1. Sc2Ga3N5 (Imm2), on the lattice of Sc2Al3N5: DFT (PBEsol) lowest zone-center optical phonon frequency (negative if imaginary) 114.4 cm-1, orientationally averaged electronic relative permittivity εr,∞ 6.392, static refractive index n(0) averaged over directions 2.528
2. BaYCuSe₃ (Cmcm), -3% biaxial strain in the (001) plane: DFT (r2SCAN) lowest zone-center optical phonon frequency (negative if imaginary) 51.19 cm-1, orientationally averaged electronic relative permittivity εr,∞ 6.917, static refractive index n(0) averaged over directions 2.630
3. NbVS5 (Pnma): DFT (r2SCAN) lowest zone-center optical phonon frequency (negative if imaginary) -242.1 cm-1
4. MgPb₂I₆ (C2/m): r²SCAN+D3(BJ) lowest zone-center optical phonon frequency (negative if imaginary) 15.30 cm-1
5. Cu₅Ga (Cmmm), -1% biaxial strain in the (001) plane: DFT (r2SCAN) lowest zone-center optical phonon frequency (negative if imaginary) 144.2 cm-1
6. Pb3GeSn2 (P3m1): PET-OMAD-S (machine-learned potential) lowest zone-center optical phonon frequency (negative if imaginary) 19.69 cm-1
7. antifluorite Mg₂C, +2.25% biaxial strain in the (110) plane, other dimensions held: DFT-LDA lowest zone-center optical phonon frequency (negative if imaginary) 352.5 cm-1, orientationally averaged electronic relative permittivity εr,∞ 8.800, static refractive index n(0) averaged over directions 2.966
8. D03 Fe₃Ge, -2.4% uniaxial strain along [111]: DFT (PBEsol) lowest zone-center optical phonon frequency (negative if imaginary) 218.7 cm-1
9. Co₈Sn (I4/mmm): DFT (PBEsol) lowest zone-center optical phonon frequency (negative if imaginary) 121.4 cm-1
10. In₂S₂Se (I4₁md): DFT (PBEsol) lowest zone-center optical phonon frequency (negative if imaginary) 34.93 cm-1, orientationally averaged electronic relative permittivity εr,∞ 5.214, isotropic average of the lattice thermal conductivity tensor at 300 K 1.086 W/m-K, phonon thermal conductivity κph in the plane normal to c at 300 K 1.151 W/m-K, c-axis lattice thermal conductivity at 300 K 0.957 W/m-K, average lattice thermal conductivity of the isotopically pure crystal at 300 K 1.089 W/m-K
11. BaTeI (Immm): DFT (r2SCAN) lowest zone-center optical phonon frequency (negative if imaginary) 33.40 cm-1, orientationally averaged electronic relative permittivity εr,∞ 4.360, static refractive index n(0) averaged over directions 2.088
12. VF₅ (P4/n): r²SCAN+D3(BJ) (remark: doubtful: two programs disagree under rVV10) lowest zone-center optical phonon frequency (negative if imaginary) 59.08 cm-1